crystal & space group & system & theory & remark & result \\
\hline
zinc blende ZnS(110), unpassivated & - & etch step *ZnCl + HCl(g) → *ZnCl-Cl + H (on 1 S) (HCl splitting its H-Cl bond; once the site has reacted with 1 HCl), surface unit cell of 1.22 nm² & r²SCAN+rVV10 & - & zero-point energy correction to the pre-reaction adsorption energy 0.03 eV; ZPE(product) − ZPE(separated reactants) 0.04 eV \\
clean Ir(111) & - & band of the symmetric Ir-O stretch of O bonded to three Ir (one mode per cell) at the reacting site after the step RuO4 → RuO3* + O*, 1.0 nm² supercell & PBEsol & not checked against measurements; the product may have lower forms & IR intensity per cell with the field normal to the surface 1.6 km/mol \\
dangling-bond C adatom (over second-layer C, Si3 backbonds) near SiO$_{2}$/4H-SiC on the polar faces & - & 0.5 Å into the amorphous SiO2 from interface 1, the Si face, (0001), of 4H-SiC against SiO2, total charge +1, reaction: among the atoms of C-H + H on an anion, a step that breaks C-H and C-H and forms C-C, Si-C and H-H & r²SCAN + harmonic transition-state theory & one path at one site in one model; a more direct path may be much lower; more than one step, with one saddle converged; only H's modes are counted, with one too many at the saddle; no tunnelling; the same calculation in HSE06 missed its lab check & hydrogen/deuterium rate ratio of the forward reaction at 125 °C 4.2; hydrogen/deuterium rate ratio of the forward reaction at 400 °C 2.0; hydrogen/deuterium rate ratio of the back reaction at 125 °C 1.3; hydrogen/deuterium rate ratio of the back reaction at 400 °C 1.3 \\
cubic O$_{3}$Y$_{2}$ & Ia-3 & copper substituting for yttrium (Cu$_{Y}$), 6-fold O-coordinated Y site, mean distance 2.28 Å, total magnetic moment 1 μB for q = -1 and 0 μB for q = -2 & HSE06 & it has rearranged away from the named sites; the host also self-traps holes; such values missed their lab check & emission FWHM at 0 K for hole capture in charge state -2 0.49 eV \\
single Na atom adsorbed on clean orthorhombic NiSi(010) (Pnma axes, b shortest) & - & - & RPBE & the same calculation in r2SCAN+rVV10 missed its lab check on metal adatoms; the thin slab distorts; the surface is metastable, as it has a lower form & ΔE$_{ads}$ from the free atom (negative = exothermic) -1.967 eV \\
bare Ni(111) & - & ordered monolayer of C6H6O (R-OH → RO* + ½ H2, R = phenyl), 3.85 molecules per nm², 2 per cell & r²SCAN+rVV10 on rev-vdW-DF2 geometries & not checked against measurements; uncertain by about 0.2 μB; a ring has leant over, and binds through its carbons & change in spin moment of the ferromagnetic slab upon adsorption -0.7 μB per molecule \\
m-O$_{2}$Zr & - & platinum substituting for zirconium (Pt$_{Zr}$), total magnetic moment 1 μB for q = -1 and 0 μB for q = -2, metastable configuration at q = -1 & r2SCAN & one charge is never the lowest (negative U); such values missed their lab check & FWHM at 0 K of the luminescence from electron capture by a centre of charge -1 0.48 eV \\
antipolar orthorhombic (Pbca) Hf0.5Zr0.5O2 with Ga on 12.5% of the cation sites and compensating vacancies on 3.12% of the O sites & - & clamped to the polar phase's (001) plane at 0% biaxial strain, in its own lowest orientation, one quasi-random Hf14Zr14Ga4O62 cell & r²SCAN+rVV10 & not checked against measurements & shortest axis of the pseudocubic unit cell 5.015 Å; intermediate axis length of the pseudocubic unit cell 5.024 Å; longest pseudocubic lattice parameter 5.251 Å \\
gas-phase complex formed between InCl$_{3}$ and CH$_{3}$CH(CH$_{3}$)OH before protolysis releases HCl and leaves In(CH$_{3}$CH(CH$_{3}$)O)Cl$_{2}$ & - & multiplicity: singlet & PW6B95-D3(BJ)//ωB97X-D3(BJ) & not checked against measurements & relative enthalpy ΔH at 298 K (isolated reactants taken as zero) -95.6 kJ/mol \\
[Ba(C$_{3}$H$_{2}$O$_{4}$)(H$_{2}$O)$_{8}$] in water & - & tricapped trigonal prismatic, singlet, ligand bound by 1 carboxyl O; ligand, in any protonation state: malonate & ωB97M-V/SMD//B3LYP-D4 with no outer waters & - & ε$_{HOMO}$ -9.513 eV; LUMO energy (may be a diffuse state) 0.308 eV; continuum solvation energy -409.4 kJ/mol; magnitude of the dipole moment 38.40 D \\
low-cristobalite SiO$_{2}$(101) (single-silanol coverage: 4.9 nm⁻²) & - & band of the C-C stretch of CH3 bonded to C (mixed with the rock of CH3 bonded to C; the higher in wavenumber of 2 such; 2 modes per cell) at the reacting site after the step O-H* + Hf(OEt)4 → O-Hf(OEt)3* + EtOH, 1.6 nm² supercell & PBEsol & the product may have lower forms & d$_{avg}$ of the bonds involved in the stretching mode 1.514 Å \\
Ru & P6$_{3}$/mmc & (0001) cleavage with Co replacing Ru atoms at the fracture plane, Γ_Co = 5.26 nm⁻² (1 per 3 primitive 2D cells), cell charge q = 0, cleaved between atomic planes spaced by 2.13 Å & RPBE on rescaled r²SCAN geometries & the same calculation in r2SCAN missed its lab check; may be of another magnetic state & change in relaxed work of separation per Co atom (bulk-to-surface segregation energy, negative if embrittling) -0.29 eV; relaxed (W$_{sep}$ − W$_{sep}$,pure)/W$_{sep}$,pure -4.9 % \\